Computed values

AuLiS in Fddd, no. 70, V(Au)⁰, 24-atom cell, from the pure elements by SevenNet-l3i5 (machine-learned potential) → formation enthalpy 0.52 eV
Si5C4Ge in Cm, neutral H interstitial, 30-atom cell, from the pure elements by PET-OMat-S (machine-learned potential) → formation enthalpy 0.91 eV